Calculated properties

compound & space group & theory & remark & maximum zone-center phonon frequency (no LO-TO splitting) [cm^-1] \\
\hline
intermetallic Ca$_6$Pt$_5$Au & No. 71 & MACE-MPA-0 (machine-learned potential) & without LO-TO splitting & 220 \\
intermetallic Hf$_5$In & No. 189 & DFT (PBEsol) & without LO-TO splitting & 158 \\
In$_8$Se (indium selenide) & No. 139 & DFT (PBEsol) & without LO-TO splitting & 100 \\
AgAl6 & I4/mmm & DFT (PBEsol) & without LO-TO splitting & 326 \\